First-principles data

Crystal  System  Method  Remark  Zero-point correction to the barrier [eV]  Rate prefactor (300 °C) [s⁻¹]
O migration toward the interior of NiSi at its Ni/Si-terminated (010) facet  b < a < c convention, O at 1.7 atoms/nm², from its ground-state adsorption site into its ground-state site within 2.15 Å  rev-vdW-DF2  not checked against measurements; a whole plane shifted sideways, so it may depend on the slab's size; a lower route may have been missed; rough, as the saddle is mainly a motion of other atoms  -0.02  5.5e+12